Calculated properties

At the rev-vdW-DF2 level, CH3CH2OH adsorbed on Mo(110) precovered with 2.7 CH2CHCH2 per nm² (1.12 nm² cell) shows a shortest O-Mo distance (adsorbate O, surface Mo) of 2.35 angstrom, a maximum C–H bond distance in the adsorbate of 1.11 angstrom, an internal C-C bond length of the adsorbate of 1.51 angstrom, a C–O bond length in the adsorbate of 1.46 angstrom and an O–H bond length in the adsorbate of 0.99 angstrom.